DFT results

Q: What does r2SCAN shifted to the HSE06 gap give for triclinic Zn$_2$P$_2$O$_7$ (zinc diphosphate) (P-1)?
A: The photon energy at which the direct absorption coefficient reaches 1 μm⁻¹ is 6.92 eV, the calculated onset energy in excess of the band gap E$_g$ is 0.89 eV, the photon energy at which the direct absorption coefficient reaches 10 μm⁻¹ is 7.98 eV, the direct contribution to the absorption coefficient at 589 nm is 0.00 per μm and the η$_{max}$ of an ideal 0.5 μm thick solar cell (direct transitions only) is 0.0 %.

Task: estimate the r2SCAN+U shifted to the HSE06 gap result for rhombohedral CaBi$_2$MnO$_6$ (R3).
Answer: photon energy at which the direct absorption coefficient reaches 1 μm⁻¹ 2.96 eV, calculated onset energy in excess of the band gap E$_g$ 0.11 eV, photon energy at which the direct absorption coefficient reaches 10 μm⁻¹ 3.36 eV, direct contribution to the absorption coefficient at 589 nm 0.00 per μm and η$_{max}$ of an ideal 0.5 μm thick solar cell (direct transitions only) 4.9 %

Task: estimate the r2SCAN+rVV10 shifted to the HSE06 gap result for triclinic C$_{14}$H$_{32}$Br$_6$P$_2$Se (P-1).
Answer: photon energy at which the direct absorption coefficient reaches 1 μm⁻¹ 3.25 eV, calculated onset energy in excess of the band gap E$_g$ 0.11 eV, photon energy at which the direct absorption coefficient reaches 10 μm⁻¹ 3.96 eV, direct contribution to the absorption coefficient at 589 nm 0.00 per μm and η$_{max}$ of an ideal 0.5 μm thick solar cell (direct transitions only) 2.2 %

Q: What does r2SCAN+rVV10 shifted to the HSE06 gap give for monoclinic C$_4$H$_3$O$_2$N$_2$I (P2$_1$)?
A: The photon energy at which the direct absorption coefficient reaches 1 μm⁻¹ is 4.14 eV, the calculated onset energy in excess of the band gap E$_g$ is 0.07 eV, the photon energy at which the direct absorption coefficient reaches 10 μm⁻¹ is 4.16 eV, the direct contribution to the absorption coefficient at 589 nm is 0.00 per μm and the η$_{max}$ of an ideal 0.5 μm thick solar cell (direct transitions only) is 0.0 %.

Q: What does r2SCAN shifted to the HSE06 gap with spin–orbit coupling give for rhombohedral TlBiZn$_2$Cl$_8$ (R-3)?
A: The photon energy at which the direct absorption coefficient reaches 1 μm⁻¹ is 3.51 eV, the calculated onset energy in excess of the band gap E$_g$ is 0.04 eV, the photon energy at which the direct absorption coefficient reaches 10 μm⁻¹ is 3.76 eV, the direct contribution to the absorption coefficient at 589 nm is 0.00 per μm and the η$_{max}$ of an ideal 0.5 μm thick solar cell (direct transitions only) is 1.2 %.

Task: estimate the r2SCAN+U shifted to the HSE06 gap result for MgVF5 (C2/c).
Answer: photon energy at which the direct absorption coefficient reaches 1 μm⁻¹ 5.91 eV, calculated onset energy in excess of the band gap E$_g$ 2.19 eV, photon energy at which the direct absorption coefficient reaches 10 μm⁻¹ 7.13 eV, direct contribution to the absorption coefficient at 589 nm 0.00 per μm and η$_{max}$ of an ideal 0.5 μm thick solar cell (direct transitions only) 0.1 %

Task: estimate the r2SCAN+rVV10 shifted to the HSE06 gap result for monoclinic FrAlSe$_2$ (C2/c).
Answer: photon energy at which the direct absorption coefficient reaches 1 μm⁻¹ 4.20 eV, calculated onset energy in excess of the band gap E$_g$ 0.59 eV, photon energy at which the direct absorption coefficient reaches 10 μm⁻¹ 4.61 eV, direct contribution to the absorption coefficient at 589 nm 0.00 per μm and η$_{max}$ of an ideal 0.5 μm thick solar cell (direct transitions only) 0.0 %

Task: estimate the r2SCAN shifted to the HSE06 gap result for monoclinic SrYb(CN$_2$)Cl$_2$ (Cm).
Answer: photon energy at which the direct absorption coefficient reaches 1 μm⁻¹ 3.28 eV, calculated onset energy in excess of the band gap E$_g$ 0.31 eV, photon energy at which the direct absorption coefficient reaches 10 μm⁻¹ 3.38 eV, direct contribution to the absorption coefficient at 589 nm 0.00 per μm and η$_{max}$ of an ideal 0.5 μm thick solar cell (direct transitions only) 2.4 %

Q: What does r2SCAN shifted to the HSE06 gap give for monoclinic AgTcF$_5$ (C2/c)?
A: The photon energy at which the direct absorption coefficient reaches 1 μm⁻¹ is 3.40 eV, the calculated onset energy in excess of the band gap E$_g$ is 0.22 eV, the photon energy at which the direct absorption coefficient reaches 10 μm⁻¹ is 4.02 eV, the direct contribution to the absorption coefficient at 589 nm is 0.00 per μm and the η$_{max}$ of an ideal 0.5 μm thick solar cell (direct transitions only) is 1.9 %.

Q: What does r2SCAN+rVV10 shifted to the HSE06 gap give for CsRbPdCl4 (Pmmm)?
A: The photon energy at which the direct absorption coefficient reaches 1 μm⁻¹ is 4.50 eV, the calculated onset energy in excess of the band gap E$_g$ is 1.22 eV, the photon energy at which the direct absorption coefficient reaches 10 μm⁻¹ is 4.81 eV, the direct contribution to the absorption coefficient at 589 nm is 0.00 per μm and the η$_{max}$ of an ideal 0.5 μm thick solar cell (direct transitions only) is 0.1 %.

Task: estimate the r2SCAN+rVV10 shifted to the HSE06 gap result for C4H2N3O4Rb (P21/c).
Answer: photon energy at which the direct absorption coefficient reaches 1 μm⁻¹ 5.16 eV, calculated onset energy in excess of the band gap E$_g$ 0.15 eV, photon energy at which the direct absorption coefficient reaches 10 μm⁻¹ 5.31 eV, direct contribution to the absorption coefficient at 589 nm 0.00 per μm and η$_{max}$ of an ideal 0.5 μm thick solar cell (direct transitions only) 0.0 %

Q: What does r2SCAN shifted to the HSE06 gap give for triclinic PtInF$_6$ (P-1)?
A: The photon energy at which the direct absorption coefficient reaches 1 μm⁻¹ is 3.13 eV, the calculated onset energy in excess of the band gap E$_g$ is 0.32 eV, the photon energy at which the direct absorption coefficient reaches 10 μm⁻¹ is 4.51 eV, the direct contribution to the absorption coefficient at 589 nm is 0.00 per μm and the η$_{max}$ of an ideal 0.5 μm thick solar cell (direct transitions only) is 3.4 %.

Q: What does r2SCAN shifted to the HSE06 gap give for hexagonal BaReH$_9$ (barium nonahydridorhenate) (P6$_3$/mmc)?
A: The photon energy at which the direct absorption coefficient reaches 1 μm⁻¹ is 5.53 eV, the calculated onset energy in excess of the band gap E$_g$ is 0.50 eV, the photon energy at which the direct absorption coefficient reaches 10 μm⁻¹ is 5.97 eV, the direct contribution to the absorption coefficient at 589 nm is 0.00 per μm and the η$_{max}$ of an ideal 0.5 μm thick solar cell (direct transitions only) is 0.0 %.

Task: estimate the r2SCAN shifted to the HSE06 gap result for orthorhombic NaY(SeO$_3$)$_2$ (Pna2$_1$).
Answer: photon energy at which the direct absorption coefficient reaches 1 μm⁻¹ 5.72 eV, calculated onset energy in excess of the band gap E$_g$ 0.03 eV, photon energy at which the direct absorption coefficient reaches 10 μm⁻¹ 5.94 eV, direct contribution to the absorption coefficient at 589 nm 0.00 per μm and η$_{max}$ of an ideal 0.5 μm thick solar cell (direct transitions only) 0.0 %

Task: estimate the r2SCAN+rVV10 shifted to the HSE06 gap result for C4H11GaN2S2 (P21/c).
Answer: photon energy at which the direct absorption coefficient reaches 1 μm⁻¹ 5.08 eV, calculated onset energy in excess of the band gap E$_g$ 0.20 eV, photon energy at which the direct absorption coefficient reaches 10 μm⁻¹ 5.61 eV, direct contribution to the absorption coefficient at 589 nm 0.00 per μm and η$_{max}$ of an ideal 0.5 μm thick solar cell (direct transitions only) 0.0 %

Task: estimate the r2SCAN+rVV10 shifted to the HSE06 gap result for triclinic C$_{22}$H$_{42}$ (P-1).
Answer: photon energy at which the direct absorption coefficient reaches 1 μm⁻¹ 5.87 eV, calculated onset energy in excess of the band gap E$_g$ 0.12 eV, photon energy at which the direct absorption coefficient reaches 10 μm⁻¹ 5.90 eV, direct contribution to the absorption coefficient at 589 nm 0.00 per μm and η$_{max}$ of an ideal 0.5 μm thick solar cell (direct transitions only) 0.0 %

Task: estimate the r2SCAN shifted to the HSE06 gap result for orthorhombic Sn$_7$GeO$_{16}$ (Immm).
Answer: photon energy at which the direct absorption coefficient reaches 1 μm⁻¹ 3.62 eV, calculated onset energy in excess of the band gap E$_g$ 0.79 eV, photon energy at which the direct absorption coefficient reaches 10 μm⁻¹ 4.89 eV, direct contribution to the absorption coefficient at 589 nm 0.00 per μm and η$_{max}$ of an ideal 0.5 μm thick solar cell (direct transitions only) 0.7 %

Q: What does r2SCAN+U shifted to the HSE06 gap give for monoclinic MnV$_4$O$_{12}$ (C2)?
A: The photon energy at which the direct absorption coefficient reaches 1 μm⁻¹ is 3.13 eV, the calculated onset energy in excess of the band gap E$_g$ is 0.27 eV, the photon energy at which the direct absorption coefficient reaches 10 μm⁻¹ is 3.50 eV, the direct contribution to the absorption coefficient at 589 nm is 0.00 per μm and the η$_{max}$ of an ideal 0.5 μm thick solar cell (direct transitions only) is 3.7 %.

Task: estimate the r2SCAN shifted to the HSE06 gap result for rhombohedral Y$_6$SeO$_{12}$ (R-3).
Answer: photon energy at which the direct absorption coefficient reaches 1 μm⁻¹ 4.09 eV, calculated onset energy in excess of the band gap E$_g$ 0.17 eV, photon energy at which the direct absorption coefficient reaches 10 μm⁻¹ 5.56 eV, direct contribution to the absorption coefficient at 589 nm 0.00 per μm and η$_{max}$ of an ideal 0.5 μm thick solar cell (direct transitions only) 0.0 %

Q: What does r2SCAN+rVV10 shifted to the HSE06 gap give for FrRb4Br5 (Immm)?
A: The photon energy at which the direct absorption coefficient reaches 1 μm⁻¹ is 5.38 eV, the calculated onset energy in excess of the band gap E$_g$ is 0.12 eV, the photon energy at which the direct absorption coefficient reaches 10 μm⁻¹ is 6.23 eV, the direct contribution to the absorption coefficient at 589 nm is 0.00 per μm and the η$_{max}$ of an ideal 0.5 μm thick solar cell (direct transitions only) is 0.0 %.

Task: estimate the r2SCAN shifted to the HSE06 gap result for trigonal Rb$_2$In$_2$As$_2$O$_7$ (P-3m1).
Answer: photon energy at which the direct absorption coefficient reaches 1 μm⁻¹ 4.48 eV, calculated onset energy in excess of the band gap E$_g$ 0.17 eV, photon energy at which the direct absorption coefficient reaches 10 μm⁻¹ 4.69 eV, direct contribution to the absorption coefficient at 589 nm 0.00 per μm and η$_{max}$ of an ideal 0.5 μm thick solar cell (direct transitions only) 0.0 %

Task: estimate the r2SCAN+rVV10 shifted to the HSE06 gap result for monoclinic C$_2$H$_4$CdIN$_5$ (P2$_1$/c).
Answer: photon energy at which the direct absorption coefficient reaches 1 μm⁻¹ 5.01 eV, calculated onset energy in excess of the band gap E$_g$ 0.48 eV, photon energy at which the direct absorption coefficient reaches 10 μm⁻¹ 5.62 eV, direct contribution to the absorption coefficient at 589 nm 0.00 per μm and η$_{max}$ of an ideal 0.5 μm thick solar cell (direct transitions only) 0.0 %

Q: What does r2SCAN shifted to the HSE06 gap with spin–orbit coupling give for rhombohedral Tl$_2$SrCaBr$_6$ (R3)?
A: The photon energy at which the direct absorption coefficient reaches 1 μm⁻¹ is 4.67 eV, the calculated onset energy in excess of the band gap E$_g$ is 0.12 eV, the photon energy at which the direct absorption coefficient reaches 10 μm⁻¹ is 4.67 eV, the direct contribution to the absorption coefficient at 589 nm is 0.00 per μm and the η$_{max}$ of an ideal 0.5 μm thick solar cell (direct transitions only) is 0.0 %.

Q: What does r2SCAN+rVV10 shifted to the HSE06 gap give for rhombohedral RbNa$_2$InBr$_6$ (R3)?
A: The photon energy at which the direct absorption coefficient reaches 1 μm⁻¹ is 4.02 eV, the calculated onset energy in excess of the band gap E$_g$ is 0.07 eV, the photon energy at which the direct absorption coefficient reaches 10 μm⁻¹ is 4.26 eV, the direct contribution to the absorption coefficient at 589 nm is 0.00 per μm and the η$_{max}$ of an ideal 0.5 μm thick solar cell (direct transitions only) is 0.0 %.